First-principles data

We ran LAK on r2SCAN geometries on the O atom (of those within 4 Å) whose 1s level changes most at an O vacancy holding two H (charge 0) in low-density non-crystalline InGaZnO₄ (mass density 5.53 g/cm³) (remark: such values missed their lab check; a learned potential made the glass; some sites aren't minima in HSE06; some sites include a lasting rearrangement of the glass) and found that its average absolute ¹⁷O quadrupole coupling constant C_Q for 8 sites is 3.82 MHz, its minimum magnitude of the ¹⁷O quadrupolar coupling constant C_Q over 8 sites is 2.30 MHz, its largest absolute ¹⁷O NQCC (C_Q) of 8 oxygen sites is 5.35 MHz and its 1σ dispersion in the magnitude of C_Q (e²qQ/h) for ¹⁷O over 8 sites is 1.11 MHz.
We ran rev-vdW-DF2 on the CCHCCHC/Ru(0001) adsorption system and found that its net Bader charge of the adsorbate is -1.32 e, its ΔΦ_ads at an area of 1.02 nm² per adsorbate is -0.27 eV and its harmonic ν_max of the adsorbate is 2996 1/cm.
We ran LAK on r2SCAN geometries on an In atom (bonded to 5 O at 2.01 to 2.45 Å) in non-crystalline In–Ga–Zn oxide with [In]:[Ga]:[Zn] = 2:1:1 (defect-free, quenched sample 3) (remark: such values missed their lab check, which had only other elements; a learned potential made the glass) and found that its ¹¹⁵In quadrupole coupling C_Q (eQV_zz/h) is -400 MHz.
When the magnesium-carbon pair (Mg_Si–C_Si) in α-quartz silicon(IV) oxide (charge -1, spin 1/2, about C1 symmetry, nucleus: Si with 4 O at 1.56 to 1.65 Å, 4.66 Å from the atom with the most spin) is calculated with HSE06 (remark: the isotropic part lacks core polarization), the weakest principal silicon-29 hyperfine coupling is -0.85 MHz, the ²⁹Si A-tensor principal component of second-largest magnitude is -0.98 MHz and the largest-magnitude principal value of the ²⁹Si hyperfine tensor is -1.65 MHz.
We ran transition-state theory on ωB97M-V//r2SCAN+rVV10 on MoCl5 adsorbed on a full inhibitor layer of bis(dimethylamino)dimethylsilane (bound by SiMe2(NMe2)2 + H* → SiC4H12N* + C2H7N; 2.3 per nm²), less one molecule per cell, on hydroxylated m-ZrO₂(1̄11) with 4.5 × 10¹⁴ bridging OH/cm² (1.33 nm² cell) (remark: not checked against measurements; with estimated vibrations) and found that its activation energy of non-dissociative desorption at 400 °C (Arrhenius) is 3.82 eV, its log10[k_des,mol (s⁻¹)] at 250 °C is -19.1, its log10[k_des,mol (s⁻¹)] at 400 °C is -10.8 and its log10[k_des,mol (s⁻¹)] at 550 °C is -5.6.
When TaCl₅ adsorbed on fluorinated monoclinic HfO₂(001) with 7.6 bridging F per nm² (coverage 0.95 per nm², intact) is calculated with rev-vdW-DF2//r2SCAN+rVV10 (remark: not checked against measurements; one of several forms of this termination; the surface is metastable, as it has a lower form), the adsorption energy (negative if bound) is -1.40 eV.
When the aqueous cleavage of the Si-Cl bond of Si(OSiH3)2(OH)-Cl (a cluster model of SiO2 with leftover Cl) by HF (3 further explicit waters, etchant at 1 mol/L, an alternative to the lowest path found, direct path with no adduct) is calculated with LC-ωPBE-D3(BJ)/SMD//B3LYP-D4 (remark: this method missed its lab check), the largest free energy barrier at 25 °C measured from the reactants or any preceding minimum is 51.5 kJ mol⁻¹.
When gaseous TiCl2Br2 (name: dibromodichlorotitanium) is calculated with ωB97M-V//ωB97X-D3(BJ), the ΔE for cation relaxation from the neutral equilibrium structure is -0.49 eV and the E(anion//anion) − E(anion//neutral) is -0.53 eV.
We ran LDA + Landauer transport on substitutional Co on the Ru site at the Σ5(310)[001] symmetric tilt grain boundary of CsCl-type RuAl (3.55 solute atoms per nm²) (remark: the same calculation in r2SCAN missed its lab check on pure metals' clean boundaries; what a magnetic solute adds depends strongly on the functional; may not be converged) and found that its specific resistance, ↑ spin channel only is 4.09 fΩ m² and its spin-down channel area-specific resistance is 4.03 fΩ m².
When W on Ge's site in rutile GeO2 (P42/mnm) (in its lowest form at each charge) is calculated with HSE06 (remark: not checked against measurements), the (1+/0) donor level above the valence band is 3.38 eV, the pressure derivative of the (+1/0) level position above the valence-band maximum is 8 meV/GPa and the pressure derivative of the (+1/0) level depth below the conduction-band minimum is 44 meV/GPa.
We ran ωB97M-V without VV10//ωB97X-D3(BJ) on gaseous W(C2H4)(CO)4 (name: tetracarbonyl(ethylene)tungsten) (remark: not checked against measurements) and found that its static electronic polarizability (αxx + αyy + αzz)/3 is 20.6 Å³.
We ran RPBE//rev-vdW-DF2 on the reaction of 2 IrF₆(g) with 15 AlH(CH₃)₂(g) to give Ir₂Al₉(s), 6 Al(CH₃)F₂(g), 9 CH₃(g) and 15 CH₄(g) (remark: this method missed its lab check, putting depositions too far uphill) and found that its electronic energy change of the reaction, ΔE is -34.72 eV, its ΔG_rxn (200 °C, each gas at 1 bar) is -39.43 eV, its ΔG_rxn (300 °C, each gas at 1 bar) is -40.58 eV and its ΔG_rxn (400 °C, each gas at 1 bar) is -41.67 eV.
When random vacancies on the Ru sublattice of ruthenium monosilicide (Pm3̄m) (2.8 per 100 lattice sites, or 6% of the Ru sites) is calculated with PBEsol, the ρ_calc is 8.39 g/cm3 and the relative volume difference from the pristine crystal with the same number of sites (uncertain by 0.5 percentage points or more) is -1.3 %.
When the gas-phase dissociative ionization e⁻ + In(OiPr) → In + OiPr⁺ (rearranged) + 2 e⁻ is calculated with PBE0-D3(BJ)//ωB97X-D3(BJ) (remark: not checked against measurements), the thermodynamic threshold energy at 0 K is 8.98 eV.
We ran r2SCAN on HSE06 geometries on the vacancy-oxygen pair (v_Si–O_N) in disilicon dinitride oxide (Cmc2₁) (charge 0, spin 1/2, about C1 symmetry, nucleus: Si with 2 O at 1.66 to 1.78 Å and 3 N at 1.81 to 1.94 Å, part of the defect, 1.93 Å from the atom with the most spin) (remark: the isotropic part lacks core polarization) and found that its ²⁹Si Fermi contact term is 13.2 MHz and its ²⁹Si anisotropic hyperfine parameter b (with A∥ = a + 2b) is -0.92 MHz.
When dissociative electron attachment to gas-phase HOCO yielding CO₂⁻ + H (parent molecule: hydroxyformyl radical) is calculated with r2SCAN-D4//ωB97X-D3(BJ) (remark: not checked against measurements), the thermodynamic threshold energy at 0 K is 0.42 eV.
When a surface Ti atom (bonded to 5 N, and to N of the adsorbate; 0.1 Å below the adsorbate-free surface's top heavy atom; one of 2 alike) beside intact adsorbed SiH(NMe2)3 on bare (100) face of TiN (coverage 0.86 per nm²) is calculated with r2SCAN on r2SCAN+rVV10 geometries, the Bader effective charge of titanium in the ground state is 1.82 e, the Ti Bader charge (core-hole state, incl. hole charge) is 1.45 e and the full span of initial-state Ti 2p3/2 XPS shifts within the set of like atoms (highest − lowest) is 0.16 eV.
We ran r2SCAN+rVV10 on the reaction Si-O + HBr → Si-Br + H-O of one molecule with one Si-O bond in OSG network (SiCOH) of composition Si₂₇C₁₈O₄₅H₅₄ with 1.5 silicon atoms per CH3 group (at one 1.62 Å bond picked as typical, with the attacked Si bonded to 4 O, and the leaving O to 2 Si at an angle of 139° to the bond) (remark: this method missed its lab check on reaction energies; the glass is a bond-switching model) and found that its G(products) − G(reactants) at 25 °C with each gas at 1 bar is 0.98 eV, its G(products) − G(reactants) at 400 °C with each gas at 1 bar is 1.52 eV and its G(products) − G(reactants) at 900 °C with each gas at 1 bar is 2.21 eV.
We ran HSE06-D3(BJ)//r2SCAN+rVV10 on GeCl4 adsorbed on bare Si0.5Ge0.5(100), with buckled dimers (p(2×2)) (1.22 nm² cell) (remark: not checked against measurements; one random arrangement of the alloy) and found that its energy of molecular adsorption, with negative values meaning bound is -0.68 eV.
When an O atom (bonded to 3 In and 1 Ga; 3.32 Å from the defect) at an O vacancy (charge 0; the missing O was bonded to 1 In and 2 Ga; nearest metals Ga at 1.7 Å, Ga at 1.7 Å, In at 2.5 Å, In at 2.9 Å and Ga at 3.2 Å) in amorphous In-Ga mixed oxide with a molar In-to-Ga ratio of 1:1 is calculated with LAK on r2SCAN geometries (remark: such values missed their lab check; a learned potential made the glass), the ¹⁷O QCC (C_Q) is -2.66 MHz.
When single hydrogen atom at an oxygen vacancy site in amorphous In-Ga-Zn oxide, cation ratio In:Ga:Zn = 1:3:6 (charge 0, with H bonded to Ga at 1.74 Å, Zn at 1.81 Å, and 2.72 Å from the nearest O) is calculated with r2SCAN (remark: a learned potential made the glass), the net Bader charge of H is -0.48 e.
When the reaction NH3(g) → NH2* + H* (dissociative adsorption) at two neighbouring atoms of a step's edge (bare Si and bare Si) on otherwise H-covered 4H-SiC(000-1) with bilayer steps (2.62 nm² cell) is calculated with r2SCAN+rVV10 (remark: a structure isn't fully relaxed; its electronic state is in doubt), the ΔZPE of the transition state relative to the separated reactants is 0.01 eV, the ZPE contribution to the adsorption energy of the precursor state before reaction is 0.10 eV and the difference in zero-point energy between the product and the separated reactants (product minus reactants) is 0.04 eV.
When the intermediate in the aqueous cleavage of the Si-Si bond of Si(SiH3)(OH)2-SiH3 (a cluster model of silicon) by two HF (3 further explicit waters, etchant at 1 mol/L, its parts already together, associative path; at this point: adduct) is calculated with ωB97M-V/SMD//B3LYP-D4, the Wiberg bond index of the Si–Si bond to the leaving group is 0.92, the IAO atomic charge at the Si centre is 1.11 e, the q_IAO(leaving Si) is 0.32 e and the WBI(Si–F, new bond) is 0.39.
We ran PBE0-D3(BJ) on r2SCAN+rVV10 geometries on the reaction Si-N + H2 → Si-H + H-N of one molecule with one Si-N bond in a-SiN:H with 20 at.% H (Si₄₄N₆₂H₂₆ model) (at one 1.78 Å bond picked for a low product, with the attacked Si bonded to 4 N, and the leaving N to 3 Si at angles of 124° and 124° to the bond) (remark: the glass is a bond-switching model) and found that its theoretical gamma-point energy gap of the simulation cell before exposure to the molecule is 5.71 eV, its theoretical Eg(Γ) of the cell in the reactant complex is 5.71 eV, its theoretical transition-state band gap at Γ is 5.89 eV and its theoretical Γ–Γ gap of the periodic cell in the product configuration is 5.90 eV.
We ran r2SCAN+rVV10//rev-vdW-DF2 on the reaction Co(tmeda)* → Co* + tmeda* on Si-terminated CoSi2(111) precovered with 16.1 Si per nm² (1.12 nm² cell, tmeda: tetramethylethylenediamine) (remark: this method puts whole depositions too far uphill) and found that its ΔEr (each adsorbed species calculated separately) is 0.64 eV.
When the reactant complex of the gas-phase abstraction Ni(tmeda)Cl2 + OH → Ni(CH3N(CH3)CH2CHN(CH3)CH3)Cl2 + H2O (doublet; tmeda: tetramethylethylenediamine) is calculated with PW6B95-D3(BJ)//ωB97X-D3(BJ) (remark: not checked against measurements; spin-contaminated), the enthalpy at 298 K with respect to the infinitely separated reactants is -108.2 kJ mol⁻¹.
We ran rev-vdW-DF2 on surface-bound CO on the (111) facet of molybdenum (1.2 nm² cell) and found that its eΦ at an adsorbate coverage of 14.1 per nm² is 6.08 eV and its mean atoms-in-molecules (Bader) net charge per adsorbate at 14.1 per square nanometre is -0.54 e.
We ran r2SCAN+rVV10 on Ti_5 on clean Si(100)-p(2×2) with buckled dimers (lowest form found, unreacted with the surface) (remark: this method missed its lab check; may include a change of the surface itself; an atom lies within the surface; a larger cell may hold a lower, longer shape; rests on an intact structure that is metastable against reacting with the surface; the flat form isn't level) and found that its dissociation energy for loss of one atom as an isolated adatom is -0.27 eV.
When an interstitial copper atom (Cuᵢ) in tetragonal perovskite barium metatitanate is calculated with r2SCAN with HSE06 band edges (remark: the perfect host is probably unstable at 0 K; a lower state may be missing), the zero-phonon transition energy for electron capture by the q = +3 defect is 2.05 eV, the Franck-Condon shift dFC for capture of an electron by a center of charge +3 is 0.97 eV, the mean energy of the phonons coupled to electron capture by a center of charge +3 is 76 meV, the Huang–Rhys factor (lower bound) for electron capture in the +3 charge state is 12.8, the classical CC-diagram barrier to nonradiative electron trapping by a defect of charge +3 is 0.30 eV and the full width at half maximum of the emission band at 300 K for electron capture at charge +3 is 0.67 eV.
When hydrogen interstitial (H_i) in amorphous In-Zn oxide with In:Zn = 1:3 is calculated with HSE06 (relaxed in HSE06) (remark: a learned potential made the glass; not checked against measurements; some of its traps are shallow in r2SCAN, and may ionise in a larger cell), the SD over sites of E(OH beside 2 trapped e⁻) − E(hydride) at q = -1 is 0.45 eV.
When polar orthorhombic (Pca21) Hf0.5Zr0.5O2 with Y on 6.25% of the cation sites, compensating vacancies on 1.56% of the O sites and uncompensated vacancies on 1.56% of the O sites (stress-free, one quasi-random Hf15Zr15Y2O62 cell, uniform polarization reversal with oxygen crossing the cation planes, through Pbcm) is calculated with PBEsol (remark: not checked against measurements), the ferroelectric switching barrier is 152.8 meV per formula unit, the energy offset of the reversed-polarization state from the starting state, without dopant migration is 9.1 meV per formula unit and the half of the polarisation reversal 2P_s along the c-axis is 66.1 μC/cm².
When substitutional hafnium (Hf_Co) in hcp cobalt metal (P6₃/mmc) is calculated with PBEsol (remark: the same calculation in RPBE missed its lab check), the trace of the relaxation volume tensor is 8.2 Å³, the biaxial strain coefficient of the formation energy, (001) plane, tensile strain positive is -165 meV/% and the formation energy change per unit tensile strain under [100] uniaxial stress is -48 meV/%.